## NbRh<sub>2</sub>Zn (Fm-3m)
r2SCAN results
V/N: 14.7 Å³/atom